Calculations on the Pd6Ge2Sb(10-10) surface in P-62m, #189 (t_film = 18.5 Å) with optB88-vdW yield a N(E) within ~0.2 eV of EF of 0.222 states/eV per atom.
Calculations on the SrCaAuAl(110) surface in Amm2, #38 (t_film = 9.4 Å) with DFT (PBEsol) yield a N(E) within ~0.2 eV of EF of 0.818 states/eV per atom.
With SOGGA, we obtain for the AuAgCuIn(11-20) surface in P3m1, #156 (t_film = 8.9 Å) (remark: doubtful) a N(E) within ~0.2 eV of EF of 0.376 states/eV per atom.
With HSE03+SOC, we obtain for the BaMg2Ge2(100) surface in I4/mmm, #139 (t_film = 6.9 Å) a N(E) within ~0.2 eV of EF of 0.456 states/eV per atom.
Calculations on the (11-20) surface of Nb4NiInC2 in P-6m2 (6.2 Å film) with r2SCAN meta-GGA yield a N(E) within ~0.2 eV of EF of 0.620 states/eV per atom.
Calculations on the Ag7In3(110) surface in C2/m, #12 (t_film = 8.1 Å) with HISS (remark: doubtful) yield a N(E) within ~0.2 eV of EF of 0.239 states/eV per atom.
Calculations on the (10-10) surface of Ta4W2Mo3 in P-3m1 (15.6 Å film) with DFT (PBEsol) yield a N(E) within ~0.2 eV of EF of 0.761 states/eV per atom.
With HSE12, we obtain for the (11-20) surface of Ti2Ru4PtAl3 in R3m (8.5 Å film) a N(E) within ~0.2 eV of EF of 0.304 states/eV per atom.
Calculations on the V5GaAl2(100) surface in I4/mmm, #139 (t_film = 3.7 Å) with HSE06 hybrid DFT yield a N(E) within ~0.2 eV of EF of 0.875 states/eV per atom.
With r2SCAN meta-GGA, we obtain for the (001) surface of Ag4Zn2Ga5 in C2/m (12.6 Å film) a N(E) within ~0.2 eV of EF of 0.287 states/eV per atom.
With r2SCAN+SOC, we obtain for the Zr4TiIn5(110) surface in P4/mmm, #123 (t_film = 6.5 Å) a N(E) within ~0.2 eV of EF of 1.094 states/eV per atom.
Calculations on the (110) surface of PtIn5 in I4/mcm (10.5 Å film) with vdW-DF-C09 yield a N(E) within ~0.2 eV of EF of 0.532 states/eV per atom.
With HSE06 hybrid DFT, we obtain for a (100)-oriented slab of SrAu2Al2 (≈9-Å-thick layer with the outermost Al substituted by In, indices in the ordered crystal's lattice basis) a N(E) within ~0.2 eV of EF of 0.494 states/eV per atom.
With DFT (PBEsol), we obtain for the Ca3PdZn8(100) surface in C2/m, #12 (t_film = 8.7 Å) a N(E) within ~0.2 eV of EF of 0.506 states/eV per atom.
With r2SCAN meta-GGA, we obtain for the VMoRu(110) surface in P4/nmm, #129 (t_film = 8.5 Å) a N(E) within ~0.2 eV of EF of 0.849 states/eV per atom.
With WC, we obtain for the Nb3MoCN2(100) surface in Immm, #71 (t_film = 10.9 Å) a N(E) within ~0.2 eV of EF of 0.423 states/eV per atom.